First-principles data

formula  system  theory  remark  result
the aqueous oxidation of the Si-Si bond of SiH2-SiH2 in the ring SiH2(SiH2)3 (a cluster model of amorphous silicon) by H2O2  3 further explicit waters, etchant at 1 mol/L, one-step oxidation  ωB97M-V/SMD//B3LYP-D4  this method missed its lab check  gas-phase electronic energy component of the Gibbs free energy of activation at 25 °C 39.0 kJ mol⁻¹; continuum solvation contribution to the Gibbs energy of activation at 25 °C 28.6 kJ mol⁻¹; ΔZPVE term in ΔG‡ (25 °C) -1.4 kJ mol⁻¹; thermal enthalpy part of the Gibbs energy barrier at 25 °C -0.2 kJ mol⁻¹; entropic component of the activation free energy (−TΔS, 25 °C) 50.2 kJ mol⁻¹
non-polar orthorhombic (Pbcn) HfO2 with Ti on 9.38% of the cation sites  stress-free, one quasi-random Hf29Ti3O64 cell  HSE06 on r2SCAN+rVV10 geometries  not checked against measurements  highest occupied electronic level measured from that of the polar Pca2_1 structure, with energies lined up at the anions -0.37 eV; ΔE_CBM vs polar Pca21 phase (anion alignment) 0.24 eV
gas-phase reaction Al(CH3CH(CH3)O)(N(CH3)2)2 → AlH(CH3CH(CH3)O)(N(CH3)2) + CH3NCH2  -  r2SCAN+rVV10//PBE0-D3(BJ)  not checked against measurements  ΔH_rxn at 298 K 170.4 kJ mol⁻¹
conversion of the ring species cyclo[CCCHCH(O)CHCH]* to cyclo[CCCCHCH(O)CH]* with release of H* onto Mo(110)  -  rev-vdW-DF2  not checked against measurements  reaction energy with each species adsorbed separately 0.26 eV